gas-phase dissociative electron attachment e⁻ + InMe(hfac) → InMe⁻ + hfac, hfac: hexafluoroacetylacetonato | ωB97M-V//ωB97X-D3(BJ) (remark: not checked against measurements) | Eth (thermochemical, 0 K) 2.60 eV
amorphous indium zinc oxide with an atomic In:Zn ratio of 1:1, In atom (bonded to 5 O; to 4 O without the defect; 2.63 Å from the defect) at interstitial H (charge -1; as a hydroxyl; nearest metals In at 2.6 Å, In at 2.7 Å, In at 2.7 Å, Zn at 2.9 Å and Zn at 3.1 Å) | DFT-r2SCAN (remark: not checked against measurements; a learned potential made the glass; metals trap two of the electrons, and in HSE06 such forms are almost never as stable as charge +1; includes a lasting rearrangement of the glass; without the cell's charged background, about 0.2 eV higher per unit of positive charge; with the core hole its sign may differ) | initial-state In 1s core-level shift (CLS) from the mean In binding energy in the defect-free film 0.54 eV | initial-state indium 1s core-electron binding energy minus that of the same atom without the defect 0.21 eV